| Compound | Space group | Case | Theory | Remark | Result |
|---|---|---|---|---|---|
| distorted, bare (100) slab of cubic TaN | - | surface Ta atom (bonded to 5 N, and to Cl and W of the adsorbate; 0.4 Å below the adsorbate-free surface's top heavy atom; one of 2 alike) beside intact adsorbed WCl5, areal coverage of 0.65 per square nanometer | r2SCAN on r2SCAN+rVV10 geometries | the thin slab distorts; the surface is metastable, as it has a lower form | ground-state q_Bader(Ta) 1.92 e; Bader atomic charge q(Ta) in the core-hole final state, hole charge counted 1.43 e |
| a-In-Zn-O (cation ratio In:Zn = 2:1) | - | O atom (bonded to 3 In; 3.84 Å from the defect) at interstitial H (charge -1; as H on metal; nearest metals Zn at 1.7 Å, In at 1.9 Å, In at 2.7 Å, In at 3.1 Å and In at 3.2 Å) | LAK on r2SCAN geometries | such values missed their lab check; a learned potential made the glass; usually not the lowest form at this charge | NQCC C_Q for ¹⁷O 4.65 MHz |
| Mo | Im-3m | cleavage through a sheet of interstitial H in the (100) plane, 5.03 H per nm² or 1 per 2 primitive cells of the plane, neutral cell, cut between atomic planes 1.58 Å apart | RPBE on rescaled r2SCAN geometries | not checked against measurements; may be of another magnetic state | relaxed work of separation W_sep (both surfaces combined) 4.87 J m-2 |
| amorphous 1:3:2 indium-gallium-zinc oxide | - | nearest metal to an H on metal at an O vacancy holding one H (charge -1; with two electrons trapped on metals) | LAK ΔSCF on r2SCAN geometries | not checked against measurements; a learned potential made the glass; without the cell's charged background, about 0.2 eV higher per unit of positive charge; some sites may ionize in a larger cell; some sites aren't minima in HSE06; some sites include a lasting rearrangement of the glass; most sites are probably less stable than at charge +1 | Zn 2p XPS binding-energy shift from the element's average in the defect-free film (mean over 9 Zn-occupied sites) -0.04 eV; lower end of the range of Zn 2p binding-energy shifts ΔE_b at 9 Zn sites (zero at the Zn mean of the film without defects) -0.45 eV; highest zinc 2p binding-energy shift among the 9 sites occupied by zinc, with that element's mean in the defect-free film taken as zero 0.38 eV |
| monoclinic HfO2 | - | tungsten–zirconium complex (W_Hf–Zr_Hf), charge +1, spin 1/2, about C1 symmetry, nucleus: Zr with 7 O at 2.04 to 2.29 Å, part of the defect, 3.45 Å from the atom with the most spin | HSE06 hybrid DFT | hardly checked against measurements for such a metal; the isotropic part lacks core polarization | ⁹¹Zr dipolar hyperfine term T (A∥ = a_iso + 2T) -0.22 MHz |
| hydroxylated α-cristobalite SiO2(101) (single silanols, 4.9 OH/nm²) | - | reaction O-AlMe(OiPr)* + N2O → O-Al(OMe)(OiPr)* + N2 (oxidant's insertion; following O-H* + AlMe2(OiPr) → O-AlMe(OiPr)* + CH4; the grafted Al is bonded to one O and one OH of the surface), slab area 1.63 nm² per cell | transition-state theory on r2SCAN+rVV10 | not checked against measurements | log10(r/s⁻¹) per free site from the gas at 1 Torr and 100 °C -16.9; log10(r/s⁻¹) per free site from the gas at 1 Torr and 200 °C -12.8; log10(r/s⁻¹) per free site from the gas at 1 Torr and 300 °C -10.1; log10(r/s⁻¹) per free site from the gas at 1 Torr and 400 °C -8.1; common logarithm of the rate coefficient in s⁻¹ for reaction from the adsorbed state at T = 100 °C -10.7; common logarithm of the rate coefficient in s⁻¹ for reaction from the adsorbed state at T = 200 °C -5.9 |
| AlN (aluminum nitride) | - | calcium–vacancy complex (Ca_Al–V_N), net spin moment: 0 μB for charge 0, 1 μB for charge -1 | DD-r2SCAN | such values missed their lab check | vertical photoluminescence energy for electron capture at charge 0 0.69 eV; E_opt (vertical), electron photoionization to the conduction band from charge -1 2.38 eV; vertical optical emission energy, defect to valence band, charge -1 before capture 4.26 eV; vertical optical transition energy for hole ionization at q = 0 5.96 eV |
| β-Ga2O3 (space group C2/m) doped with 9.5×10²⁰ cm⁻³ Ta substituting for 2.5% of the Ga | - | neutral dopant in a periodic supercell, site coordinated by 6 O, undoped r2SCAN lattice parameters, C_s site symmetry, without SOC | LAK on r2SCAN geometries | not checked against measurements | magnetic moment per impurity atom 0.99 μ_B; magnetic moment of the tantalum atom 0.72 μ_B; magnetic moment on the atoms neighboring Ta 0.01 μ_B |
| amorphous In-Ga oxide (In:Ga = 1:1) | - | Ga atom (bonded to 4 O at 1.82 to 1.87 Å), defect-free, quenched sample 7 | r2SCAN meta-GGA | such values missed their lab check; a learned potential made the glass | C_Q(⁷¹Ga) 12.0 MHz; η (EFG) 0.08 |
| amorphous 1:1:4 indium-gallium-zinc oxide | - | O atom (bonded to 2 In and 2 Zn; 2.88 Å from the defect) at an O vacancy holding one H (charge -1; as H on metal; the missing O was bonded to 1 Ga and 2 Zn; nearest metals Ga at 1.6 Å, Zn at 1.7 Å, Zn at 2.3 Å, Zn at 3.1 Å and Zn at 3.2 Å) | LAK on r2SCAN geometries | such values missed their lab check; a learned potential made the glass; metals trap two of the electrons, and in HSE06 such forms are almost never as stable as charge +1 | NQCC C_Q for ¹⁷O 1.26 MHz |
| antiferrodistortive TiSrO3 | - | mercury incorporated on the titanium sublattice, spin-polarized, total moment 0 μB at charge state 0 and 1 μB at charge state -1, not the lowest-energy structure but a metastable one at charge state 0 | DD-r2SCAN | one charge is never the lowest (negative U); depends on the cell's size; may include a distortion of the host itself; such values missed their lab check | vertical photoluminescence energy for electron capture at charge 0 1.34 eV; E_opt (vertical), electron photoionization to the conduction band from charge -1 3.61 eV; vertical optical emission energy, defect to valence band, charge -1 before capture 0.14 eV; vertical optical transition energy for hole ionization at q = 0 2.41 eV |
| interstitial Cu near the interface of SiO2 on Si(001) (model 2) | - | 2.7 Å into the Si from interface 1, bonded to 1 O + 6 Si at charge +1, bonded to 1 O + 1 Si at charge -1 | r2SCAN meta-GGA | one site in one model; includes a wider rearrangement of the stack; its depth differs with its charge | defect level (+1/-1) above E_V of silicon 0.70 eV |
| intermetallic IrAl | Pm-3m | osmium diffusion via vacancies, occupying the Ir lattice site, associated with a missing Ir atom | optB86b-vdW on r2SCAN geometries | not checked against measurements; an upper bound; activation energies built on it missed their lab check | E_m (3D) 5.52 eV; energy of the highest solute–vacancy exchange transition state above the lowest-energy solute–vacancy pair 4.91 eV |
| monoclinic Ga2O3 | - | titanium–vacancy complex (Ti_Ga–V_Ga), charge -2, on the Ga site with 4 O at 1.84 to 1.87 Å, atom: Ti with 6 O at 1.92 to 1.99 Å, part of the defect | r2SCAN ΔSCF | such values missed their lab check, which had only other elements | Ti 2p core-level shift with respect to Ti_Ga in the +1 charge state -1.67 eV; initial-state contribution to the Ti 2p core-level shift relative to substitutional Ti on the Ga site in charge state +1 -1.79 eV; Ti 2p XPS shift due to final-state effects (referenced to titanium substituting for gallium in the +1 charge state) 0.12 eV |
| AlCl on Al-terminated Ni2Al3(10-11) | - | - | detailed balance with unit sticking on rev-vdW-DF2 | this method missed its lab check on binding energies | log10 k_des (s⁻¹) at 200 °C -7.1; log10 k_des (s⁻¹) at 300 °C -3.1; log10 k_des (s⁻¹) at 400 °C -0.4 |
| cluster of 4 In atoms on Ir(111) | - | most stable flat-lying geometry | r2SCAN+rVV10 | - | minimum In–In distance within the cluster 3.08 angstrom; shortest bond length to surface Ir 2.71 angstrom; total Bader charge of the cluster 1.77 e; μ_spin(cluster), Hirshfeld 0.0 μ_B; metal–support adhesion energy of the whole cluster, with the free cluster held in its adsorbed shape (positive if bound) 10.13 eV |
| polar orthorhombic (Pca21) HfO2 with Lu on 6.25% of the cation sites and compensating vacancies on 1.56% of the O sites | - | biaxially strained (0%) (111) film, single Hf30Lu2O63 SQS, coherent polarization reversal by exchange of the polar and nonpolar spacer layers | r2SCAN meta-GGA | the same calculation in r2SCAN+rVV10 missed its lab check; real films switch at far lower fields | E_c,int from the path's maximum slope, forward direction 14.9 MV/cm; intrinsic coercive field from the maximum slope of the switching path, backward 13.1 MV/cm |
| α-PbO2-structured TiO2 with 1 In_Ti and 1 Sb_Ti substitutions in 16 formula units | - | fully optimized lattice, most stable atomic arrangement found | r2SCAN+rVV10 | this method missed its lab check; the rutile cell can't hold a distortion that may lower it; these methods wrongly put other TiO2 phases below rutile; the α-PbO2-type cell's phonons weren't tested | energy relative to rutile -28.2 meV per formula unit |
| aqueous cleavage of the Si-O bond of Si(OSiH3)2(O⁻)-OSiH3 (a cluster model of SiO2 in an alkali) by OH⁻ | - | 3 additional explicit water molecules, 1 M etchant, associative mechanism | r2SCAN-D4/SMD//B3LYP-D4 | this method missed its lab check; continuum solvation is poor at so high a charge | G(reactant complex) − G(separated reactants) at 25 °C 20.2 kJ mol⁻¹; ΔG‡(TS1) vs. separated reactants (Si–O formation + H transfer, 25 °C) 70.9 kJ mol⁻¹; ΔG of the adduct intermediate with respect to the separate reactants at 25 °C 29.5 kJ mol⁻¹; Gibbs free energy change ΔG on going from the separated reactants to the second TS (Si–O scission) at 25 °C 39.9 kJ mol⁻¹; product-complex free energy at 25 °C, referenced to the free reactants -19.3 kJ mol⁻¹ |
| a-In-Ga-O (cation ratio In:Ga = 1:2) | - | O atom (bonded to 1 In and 2 Ga; 3.28 Å from the defect) at interstitial H (charge +1; as a hydroxyl; nearest metals Ga at 2.3 Å, Ga at 2.5 Å, Ga at 2.6 Å, In at 2.8 Å and In at 2.9 Å) | HSE06 on r2SCAN geometries | such values missed their lab check; a learned potential made the glass | NQCC C_Q for ¹⁷O 5.22 MHz |
| aqueous [Ce(C4H5O6)(H2O)6]²⁺ ion | - | square antiprismatic, doublet, ligand bound by 1 alcohol OH and 1 carboxyl O, protonated at alcohol O, carboxyl O and coordinated alcohol O; ligand, in any protonation state: L-tartrate | ωB97M-V/SMD//B3LYP-D4 with no outer waters | - | IAO charge on Ce 1.52 e; q(L-tart), IAO -0.48 e; ⟨q_IAO⟩ of the H₂O ligands 0.16 e; maximum hydrogen IAO charge 0.435 e; net spin population (α − β) on Ce 1.00 |
| the reaction Cu(hfac)(cod)* → Cu(hfac)* + cod* on Al/Cu-terminated θ-CuAl2(101) | - | cod: 1,5-cyclooctadiene, hfac: hexafluoroacetylacetonate | rev-vdW-DF2 | this method puts whole depositions too far uphill | energy change of the surface reaction, each species adsorbed on its own -0.37 eV |
| Ru | P63/mmc | Hf randomly substituted for Ru, 12.0 defects per 100 lattice sites | r2SCAN on PBEsol geometries | - | Fermi-level DOS per atom 0.80 states/(eV atom) |
| rutile TiO2 | P42/mnm | Os on Ti's site, net spin 1 μB at charge -1 and 0 μB at charge -2 | HSE06 hybrid DFT | the spin is unsure; depends on the cell's size; such values missed their lab check | lattice relaxation energy in charge state -1, starting from the relaxed structure of charge state -2 0.50 eV; Huang–Rhys S of the final charge state -1 after a vertical transition at the geometry of charge state -2 19; effective phonon energy ħΩ in charge state -1, along the -1/-2 configuration coordinate 15 meV; lattice relaxation energy in charge state -2, starting from the relaxed structure of charge state -1 0.47 eV; Huang–Rhys S of the final charge state -2 after a vertical transition at the geometry of charge state -1 16; effective phonon energy ħΩ in charge state -2, along the -1/-2 configuration coordinate 16 meV |